First-principles data

r²SCAN gives tetragonal AlPt<sub>6</sub>Pd<sub>2</sub> in P4<sub>2</sub>/mnm a plasma frequency of 4.85 eV, a rms Fermi velocity of 3.67 ×10⁵ m/s, a resistivity times mean free path of 9.08 ×10⁻¹⁶ Ω m², a lowest plasma frequency of 4.81 eV, a highest plasma frequency of 4.93 eV and a resistivity times mean free path along best axis of 8.93 ×10⁻¹⁶ Ω m².
r²SCAN gives orthorhombic Au<sub>2</sub>AgMg<sub>5</sub> in Pbam a plasma frequency of 6.55 eV, a rms Fermi velocity of 10.3 ×10⁵ m/s, a resistivity times mean free path of 12.3 ×10⁻¹⁶ Ω m², a lowest plasma frequency of 6.12 eV, a highest plasma frequency of 6.98 eV and a resistivity times mean free path along best axis of 11.1 ×10⁻¹⁶ Ω m².
r²SCAN+rVV10 predicts that monoclinic Zr<sub>5</sub>Te<sub>8</sub> in C2/m has a plasma frequency of 2.20 eV, a rms Fermi velocity of 3.53 ×10⁵ m/s, a resistivity times mean free path of 37.4 ×10⁻¹⁶ Ω m², a lowest plasma frequency of 1.23 eV, a highest plasma frequency of 2.56 eV and a resistivity times mean free path along best axis of 27.5 ×10⁻¹⁶ Ω m².
r²SCAN gives tetragonal MnCu<sub>3</sub>Se<sub>4</sub> in I-42m a plasma frequency of 4.13 eV, a rms Fermi velocity of 4.46 ×10⁵ m/s, a resistivity times mean free path of 15.6 ×10⁻¹⁶ Ω m², a lowest plasma frequency of 4.08 eV, a highest plasma frequency of 4.15 eV and a resistivity times mean free path along best axis of 15.2 ×10⁻¹⁶ Ω m².
r²SCAN+rVV10 gives Ag3Bi2SnTe6 in C2/m a plasma frequency of 2.79 eV, a rms Fermi velocity of 7.02 ×10⁵ m/s, a resistivity times mean free path of 45.4 ×10⁻¹⁶ Ω m², a lowest plasma frequency of 2.56 eV, a highest plasma frequency of 3.14 eV and a resistivity times mean free path along best axis of 37.1 ×10⁻¹⁶ Ω m².
r²SCAN predicts that cubic Tl<sub>3</sub>Pr in Pm-3m has a plasma frequency of 5.49 eV, a rms Fermi velocity of 8.31 ×10⁵ m/s and a resistivity times mean free path of 15.0 ×10⁻¹⁶ Ω m².
r²SCAN predicts that orthorhombic FeSmC<sub>2</sub> in Amm2 has a plasma frequency of 0.26 eV, a rms Fermi velocity of 1.50 ×10⁵ m/s, a lowest plasma frequency of 0.17 eV, a highest plasma frequency of 0.31 eV and a resistivity times mean free path along best axis of 937 ×10⁻¹⁶ Ω m².
r²SCAN gives tetragonal Rh<sub>3</sub>Y<sub>2</sub>Ca in P4/mmm a plasma frequency of 5.51 eV, a rms Fermi velocity of 7.97 ×10⁵ m/s, a resistivity times mean free path of 13.5 ×10⁻¹⁶ Ω m², a lowest plasma frequency of 5.42 eV, a highest plasma frequency of 5.67 eV and a resistivity times mean free path along best axis of 13.3 ×10⁻¹⁶ Ω m².